We ran LDA on substitutional Si on the Al site (14-fold site) in tetragonal ScTiCu₄Al₂ (P4/mmm) (1 in 8) (remark: doubtful: it includes the strain energy of another functional's geometry) and found that its energy of substitution is 0.36 eV.

When substitutional I on the S site (site 7 of 8) in trigonal TiSn₃S₈ (P3m1) (1 in 24) is calculated with LDA (remark: doubtful: it includes the strain energy of another functional's geometry), the energy of substitution is 0.36 eV.

When substitutional S on the Cl site in triclinic Hg₃As₂Cl₂ (P1̄) (1 in 10) is calculated with SevenNet-l3i5+D3(BJ) (machine-learned potential), the energy of substitution is 0.97 eV.

We ran r²SCAN+rVV10 on Co substituting for Si in ZrNi2Si2 (I4/mmm) (1 in 10) and found that its energy of substitution is 2.44 eV.

We ran r²SCAN on Br substituting for Te (next to 3 Ag and 3 Sb) in Ag4GeSb3Te8 (R-3m) (1 in 16) and found that its energy of substitution is -0.37 eV.

When substitutional Sb on the P site (site 1 of 6) in rhombohedral In₄Ga₃P₆As (R3m) (1 in 18) is calculated with MS1 (remark: doubtful: it includes the strain energy of another functional's geometry), the energy of substitution is 0.31 eV.

We ran r²SCAN+rVV10 on substitutional Ag on the Zn site in stannite Cu₂ZnSiTe₄ (I4̄2m) (1 in 4) and found that its energy of substitution is 0.83 eV.

We ran r²SCAN+rVV10+SOC on substitutional Sn on the As site (next to 3 As, 2 Mo and 1 V) in monoclinic VMoAs₄ (Cm) (1 in 24) (remark: doubtful: it includes the strain energy of another functional's geometry) and found that its energy of substitution is 0.76 eV.